Simulation summary

Calculations on a wurtzite Al₀.₆₇Sc₀.₃₃N(0001) capacitor with short-circuited Pt(111) electrodes (8 cation planes thick, ordered alloy with zigzag chains of the rarer cation, fcc Pt strained to fit the film, abrupt single-domain model, polarized from bottom to top, with one added H atom in the layer of cation plane 6 from the bottom, one per 55 Å², neutral cell) with r2SCAN+rVV10 (remark: not checked against measurements) yield a distance from the added H to the nearest Sc (after relaxation) of 2.19 Å, a distance from the added H to the nearest N (after relaxation) of 1.03 Å and a distance from the added H to the nearest Al (after relaxation) of 2.10 Å.
With r2SCAN+rVV10, we obtain for a short-circuited TiN(111)/Al₀.₆₇Sc₀.₃₃N(0001)/TiN(111) capacitor with a wurtzite film and Ti-terminated electrodes (8 cation planes thick, ordered alloy with zigzag chains of the rarer cation, rock-salt TiN strained to fit the film, abrupt single-domain model, polarized from bottom to top, with one added H atom in the layer of cation plane 4 from the bottom, one per 55 Å², neutral cell) (remark: not checked against measurements; the electrode is strained by up to 5.6%) a distance from the added H to the nearest Sc (after relaxation) of 2.19 Å, a distance from the added H to the nearest N (after relaxation) of 1.03 Å and a distance from the added H to the nearest Al (after relaxation) of 2.10 Å.